Simulation summary

When F substituting for S beside an empty S site in the other S sublayer of an unsupported 2H-MoS$_2$ monolayer is calculated with r2SCAN+rVV10 (remark: a lower bound, as the guest's own compounds aren't counted; not checked against measurements), the formation energy when neutral (Mo-rich, with F from F2 gas) is -0.78 eV and the formation energy when neutral (S-rich, with F from F2 gas) is 2.00 eV. We ran HSE06 hybrid DFT on Cl adatom on free-standing monolayer 2H-WSe$_2$ (remark: not checked against measurements) and found that its formation energy when neutral (from Cl2 gas) is 0.62 eV.